Task: estimate the WC result for Nb2MoO6 (P-31m) (remark: doubtful: it includes the strain energy of another functional's geometry).
Answer: ΔEf -2.37 eV/atom

Q: What does MS2 give for CuGe2P3 (Imm2) (remark: doubtful: it includes the strain energy of another functional's geometry)?
A: The ΔEf is -0.07 eV/atom.

Q: What does GGA-PBEsol give for Pb2FeAsO6 (Fm-3m) (remark: not the ground state)?
A: The ΔEf is -1.23 eV/atom.

Task: estimate the PET-MAD-S 1.6+D3(BJ) (machine-learned potential) result for Rb2Li2ZrSe4 (C222).
Answer: ΔEf -1.53 eV/atom